DFT results

DD-r2SCAN predicts that cobalt hopping between interstitial positions in diamond cubic silicon [#227] (path: the lowest for long-range travel, charge 0) (remark: a rival form or path lies close; the same calculation in r2SCAN missed its lab check) has a minimum eigenvalue of ΔPij = Pij(saddle) − ⟨Pij(ground state)⟩, averaged over orientations, P being the elastic dipole tensor (positive for expansion) of 1.8 eV, a middle principal value of the elastic dipole difference between the transition state and the orientational average of the ground state, positive for expansion of 2.6 eV and a largest eigenvalue of ΔPij = Pij(saddle) − ⟨Pij(ground state)⟩ averaged over orientations (positive for lattice expansion) of 4.2 eV.

DFT (PBEsol) predicts that migration of the Re_Nb–V_Nb pair in body-centered cubic niobium (path: the lowest for long-range travel) (remark: this method missed its lab check) has a minimum eigenvalue of ΔPij = Pij(saddle) − ⟨Pij(ground state)⟩, averaged over orientations, P being the elastic dipole tensor (positive for expansion) of -3.2 eV, a middle principal value of the elastic dipole difference between the transition state and the orientational average of the ground state, positive for expansion of 1.9 eV and a largest eigenvalue of ΔPij = Pij(saddle) − ⟨Pij(ground state)⟩ averaged over orientations (positive for lattice expansion) of 1.9 eV.

HSE06 hybrid DFT predicts that N migration by the vacancy mechanism in 3C-SiC [F-43m] (path: the lowest for long-range travel, on C's site, paired with a vacancy of C, charge +2) (remark: a rival form or path lies close; the pair may not be bound; not checked against measurements) has a minimum eigenvalue of ΔPij = Pij(saddle) − ⟨Pij(ground state)⟩, averaged over orientations, P being the elastic dipole tensor (positive for expansion) of -12.4 eV, a middle principal value of the elastic dipole difference between the transition state and the orientational average of the ground state, positive for expansion of -5.1 eV and a largest eigenvalue of ΔPij = Pij(saddle) − ⟨Pij(ground state)⟩ averaged over orientations (positive for lattice expansion) of 25.9 eV.

DFT (PBEsol) predicts that tin hopping between interstitial positions in wurtzite zinc oxide (path: the lowest for long-range travel within one plane, charge +2) (remark: a rival form or path lies close; not checked against measurements) has a minimum eigenvalue of ΔPij = Pij(saddle) − ⟨Pij(ground state)⟩, averaged over orientations, P being the elastic dipole tensor (positive for expansion) of -4.4 eV, a middle principal value of the elastic dipole difference between the transition state and the orientational average of the ground state, positive for expansion of -2.8 eV and a largest eigenvalue of ΔPij = Pij(saddle) − ⟨Pij(ground state)⟩ averaged over orientations (positive for lattice expansion) of 1.1 eV.

r2SCAN meta-GGA predicts that migration of the Ti_Sn–V_Sn pair in rutile tin dioxide [#136] (path: the lowest for long-range travel along one line, charge -4) (remark: not checked against measurements) has a minimum eigenvalue of ΔPij = Pij(saddle) − ⟨Pij(ground state)⟩, averaged over orientations, P being the elastic dipole tensor (positive for expansion) of -11.3 eV, a middle principal value of the elastic dipole difference between the transition state and the orientational average of the ground state, positive for expansion of -5.4 eV and a largest eigenvalue of ΔPij = Pij(saddle) − ⟨Pij(ground state)⟩ averaged over orientations (positive for lattice expansion) of 16.0 eV.

r2SCAN meta-GGA predicts that indium hopping between interstitial positions in monoclinic HZO [#7] (an ordered alloy, path: the lowest for long-range travel along one line, charge +1) (remark: a rival form or path lies close; not checked against measurements) has a minimum eigenvalue of ΔPij = Pij(saddle) − ⟨Pij(ground state)⟩, averaged over orientations, P being the elastic dipole tensor (positive for expansion) of -0.2 eV, a middle principal value of the elastic dipole difference between the transition state and the orientational average of the ground state, positive for expansion of 2.4 eV and a largest eigenvalue of ΔPij = Pij(saddle) − ⟨Pij(ground state)⟩ averaged over orientations (positive for lattice expansion) of 16.6 eV.

DFT (PBEsol) predicts that zirconium hopping between interstitial positions in hexagonal lanthana (path: the lowest for long-range travel within one plane, charge +4) (remark: not checked against measurements) has a minimum eigenvalue of ΔPij = Pij(saddle) − ⟨Pij(ground state)⟩, averaged over orientations, P being the elastic dipole tensor (positive for expansion) of -0.5 eV, a middle principal value of the elastic dipole difference between the transition state and the orientational average of the ground state, positive for expansion of 5.4 eV and a largest eigenvalue of ΔPij = Pij(saddle) − ⟨Pij(ground state)⟩ averaged over orientations (positive for lattice expansion) of 8.7 eV.

DFT (PBEsol) predicts that gold hopping between interstitial positions in bixbyite indium(III) oxide (path: the lowest for long-range travel, charge +1) (remark: not checked against measurements) has a minimum eigenvalue of ΔPij = Pij(saddle) − ⟨Pij(ground state)⟩, averaged over orientations, P being the elastic dipole tensor (positive for expansion) of -2.1 eV, a middle principal value of the elastic dipole difference between the transition state and the orientational average of the ground state, positive for expansion of 4.9 eV and a largest eigenvalue of ΔPij = Pij(saddle) − ⟨Pij(ground state)⟩ averaged over orientations (positive for lattice expansion) of 10.2 eV.

r2SCAN meta-GGA predicts that migration of the N_O–V_O pair in beta-gallium(III) oxide [#12] (path: the lowest for long-range travel along one line, charge -1) (remark: a rival form or path lies close; not checked against measurements) has a minimum eigenvalue of ΔPij = Pij(saddle) − ⟨Pij(ground state)⟩, averaged over orientations, P being the elastic dipole tensor (positive for expansion) of -1.6 eV, a middle principal value of the elastic dipole difference between the transition state and the orientational average of the ground state, positive for expansion of 4.8 eV and a largest eigenvalue of ΔPij = Pij(saddle) − ⟨Pij(ground state)⟩ averaged over orientations (positive for lattice expansion) of 12.6 eV.

RPBE gives migration of the Ta_Cu–V_Cu pair in fcc copper (path: the lowest for long-range travel) (remark: a rival form or path lies close; the same calculation in PBEsol missed its lab check) a minimum eigenvalue of ΔPij = Pij(saddle) − ⟨Pij(ground state)⟩, averaged over orientations, P being the elastic dipole tensor (positive for expansion) of -5.6 eV, a middle principal value of the elastic dipole difference between the transition state and the orientational average of the ground state, positive for expansion of 0.0 eV and a largest eigenvalue of ΔPij = Pij(saddle) − ⟨Pij(ground state)⟩ averaged over orientations (positive for lattice expansion) of 4.3 eV.

DFT (PBEsol) gives migration of the Sn_Al–V_Al pair in wurtzite aluminum nitride [#186] (path: the lowest for long-range travel within one plane, charge -2) (remark: a rival form or path lies close; not checked against measurements) a minimum eigenvalue of ΔPij = Pij(saddle) − ⟨Pij(ground state)⟩, averaged over orientations, P being the elastic dipole tensor (positive for expansion) of -10.9 eV, a middle principal value of the elastic dipole difference between the transition state and the orientational average of the ground state, positive for expansion of 1.5 eV and a largest eigenvalue of ΔPij = Pij(saddle) − ⟨Pij(ground state)⟩ averaged over orientations (positive for lattice expansion) of 8.1 eV.

DFT (PBEsol) predicts that Ti migration by the interstitial mechanism in monoclinic HfO2 [P21/c] (path: the lowest for long-range travel along one line, charge +4) (remark: a rival form or path lies close; not checked against measurements) has a minimum eigenvalue of ΔPij = Pij(saddle) − ⟨Pij(ground state)⟩, averaged over orientations, P being the elastic dipole tensor (positive for expansion) of 1.6 eV, a middle principal value of the elastic dipole difference between the transition state and the orientational average of the ground state, positive for expansion of 6.8 eV and a largest eigenvalue of ΔPij = Pij(saddle) − ⟨Pij(ground state)⟩ averaged over orientations (positive for lattice expansion) of 19.3 eV.

DFT (PBEsol) gives arsenic hopping between interstitial positions in cubic magnesium oxide [#225] (path: the lowest for long-range travel, charge -1) (remark: not checked against measurements) a minimum eigenvalue of ΔPij = Pij(saddle) − ⟨Pij(ground state)⟩, averaged over orientations, P being the elastic dipole tensor (positive for expansion) of -3.7 eV, a middle principal value of the elastic dipole difference between the transition state and the orientational average of the ground state, positive for expansion of -0.8 eV and a largest eigenvalue of ΔPij = Pij(saddle) − ⟨Pij(ground state)⟩ averaged over orientations (positive for lattice expansion) of 15.2 eV.

r2SCAN meta-GGA predicts that hydrogen hopping between interstitial positions in zircon-type hafnium silicate (path: the lowest for long-range travel along one line, charge +1) (remark: not checked against measurements) has a minimum eigenvalue of ΔPij = Pij(saddle) − ⟨Pij(ground state)⟩, averaged over orientations, P being the elastic dipole tensor (positive for expansion) of -1.6 eV, a middle principal value of the elastic dipole difference between the transition state and the orientational average of the ground state, positive for expansion of -0.6 eV and a largest eigenvalue of ΔPij = Pij(saddle) − ⟨Pij(ground state)⟩ averaged over orientations (positive for lattice expansion) of 2.0 eV.

HSE06 hybrid DFT predicts that fluorine hopping between interstitial positions in wurtzite gallium nitride [#186] (path: the lowest for long-range travel along one line, charge -1) (remark: a rival form or path lies close; not checked against measurements) has a minimum eigenvalue of ΔPij = Pij(saddle) − ⟨Pij(ground state)⟩, averaged over orientations, P being the elastic dipole tensor (positive for expansion) of -9.7 eV, a middle principal value of the elastic dipole difference between the transition state and the orientational average of the ground state, positive for expansion of 9.2 eV and a largest eigenvalue of ΔPij = Pij(saddle) − ⟨Pij(ground state)⟩ averaged over orientations (positive for lattice expansion) of 9.2 eV.

DFT (PBEsol) predicts that migration of the Si_Mo–V_Mo pair in body-centered cubic molybdenum (path: the lowest for long-range travel) (remark: a rival form or path lies close; this method missed its lab check) has a minimum eigenvalue of ΔPij = Pij(saddle) − ⟨Pij(ground state)⟩, averaged over orientations, P being the elastic dipole tensor (positive for expansion) of -5.1 eV, a middle principal value of the elastic dipole difference between the transition state and the orientational average of the ground state, positive for expansion of 0.4 eV and a largest eigenvalue of ΔPij = Pij(saddle) − ⟨Pij(ground state)⟩ averaged over orientations (positive for lattice expansion) of 2.7 eV.

r2SCAN meta-GGA predicts that arsenic hopping between interstitial positions in wurtzite beryllium oxide [#186] (path: the lowest for long-range travel, charge -1) (remark: a rival form or path lies close; not checked against measurements) has a minimum eigenvalue of ΔPij = Pij(saddle) − ⟨Pij(ground state)⟩, averaged over orientations, P being the elastic dipole tensor (positive for expansion) of -10.9 eV, a middle principal value of the elastic dipole difference between the transition state and the orientational average of the ground state, positive for expansion of 0.4 eV and a largest eigenvalue of ΔPij = Pij(saddle) − ⟨Pij(ground state)⟩ averaged over orientations (positive for lattice expansion) of 15.0 eV.

r2SCAN meta-GGA predicts that bromine hopping between interstitial positions in zinc-blende GeSi [#216] (an ordered alloy, path: the lowest for long-range travel, charge +1) (remark: a rival form or path lies close; an unconfirmed saddle; not checked against measurements) has a minimum eigenvalue of ΔPij = Pij(saddle) − ⟨Pij(ground state)⟩, averaged over orientations, P being the elastic dipole tensor (positive for expansion) of -4.0 eV, a middle principal value of the elastic dipole difference between the transition state and the orientational average of the ground state, positive for expansion of 1.6 eV and a largest eigenvalue of ΔPij = Pij(saddle) − ⟨Pij(ground state)⟩ averaged over orientations (positive for lattice expansion) of 8.2 eV.

HSE06 hybrid DFT gives palladium hopping between interstitial positions in monoclinic zirconium dioxide [#14] (path: the lowest for long-range travel within one plane, charge 0) (remark: not checked against measurements) a minimum eigenvalue of ΔPij = Pij(saddle) − ⟨Pij(ground state)⟩, averaged over orientations, P being the elastic dipole tensor (positive for expansion) of 2.7 eV, a middle principal value of the elastic dipole difference between the transition state and the orientational average of the ground state, positive for expansion of 15.2 eV and a largest eigenvalue of ΔPij = Pij(saddle) − ⟨Pij(ground state)⟩ averaged over orientations (positive for lattice expansion) of 25.2 eV.

DFT (PBEsol) predicts that migration of the Ag_Ti–V_Ti pair in rock-salt titanium nitride (path: the lowest for long-range travel) (remark: a rival form or path lies close; not checked against measurements) has a minimum eigenvalue of ΔPij = Pij(saddle) − ⟨Pij(ground state)⟩, averaged over orientations, P being the elastic dipole tensor (positive for expansion) of 1.4 eV, a middle principal value of the elastic dipole difference between the transition state and the orientational average of the ground state, positive for expansion of 8.2 eV and a largest eigenvalue of ΔPij = Pij(saddle) − ⟨Pij(ground state)⟩ averaged over orientations (positive for lattice expansion) of 21.1 eV.

DFT (PBEsol) predicts that S migration by the vacancy mechanism in rock-salt ZrN [Fm-3m] (path: the lowest for long-range travel, on N's site, paired with a vacancy of N) (remark: a rival form or path lies close; not checked against measurements) has a minimum eigenvalue of ΔPij = Pij(saddle) − ⟨Pij(ground state)⟩, averaged over orientations, P being the elastic dipole tensor (positive for expansion) of -15.6 eV, a middle principal value of the elastic dipole difference between the transition state and the orientational average of the ground state, positive for expansion of 4.2 eV and a largest eigenvalue of ΔPij = Pij(saddle) − ⟨Pij(ground state)⟩ averaged over orientations (positive for lattice expansion) of 30.8 eV.

DFT (PBEsol) predicts that lithium hopping between interstitial positions in cubic scandia (path: the lowest for long-range travel, charge +1) (remark: a rival form or path lies close; not checked against measurements) has a minimum eigenvalue of ΔPij = Pij(saddle) − ⟨Pij(ground state)⟩, averaged over orientations, P being the elastic dipole tensor (positive for expansion) of -4.2 eV, a middle principal value of the elastic dipole difference between the transition state and the orientational average of the ground state, positive for expansion of 1.6 eV and a largest eigenvalue of ΔPij = Pij(saddle) − ⟨Pij(ground state)⟩ averaged over orientations (positive for lattice expansion) of 3.2 eV.

RPBE predicts that migration of the Ru_Ti–V_Ti pair in C54 titanium disilicide (path: the lowest for long-range travel along one line) (remark: a rival form or path lies close; not checked against measurements) has a minimum eigenvalue of ΔPij = Pij(saddle) − ⟨Pij(ground state)⟩, averaged over orientations, P being the elastic dipole tensor (positive for expansion) of -0.7 eV, a middle principal value of the elastic dipole difference between the transition state and the orientational average of the ground state, positive for expansion of 9.4 eV and a largest eigenvalue of ΔPij = Pij(saddle) − ⟨Pij(ground state)⟩ averaged over orientations (positive for lattice expansion) of 16.7 eV.

DFT (PBEsol) gives migration of the Ge_Si–V_Si pair in fluorite-type nickel disilicide (path: the lowest for long-range travel) (remark: not checked against measurements) a minimum eigenvalue of ΔPij = Pij(saddle) − ⟨Pij(ground state)⟩, averaged over orientations, P being the elastic dipole tensor (positive for expansion) of 0.9 eV, a middle principal value of the elastic dipole difference between the transition state and the orientational average of the ground state, positive for expansion of 1.9 eV and a largest eigenvalue of ΔPij = Pij(saddle) − ⟨Pij(ground state)⟩ averaged over orientations (positive for lattice expansion) of 4.4 eV.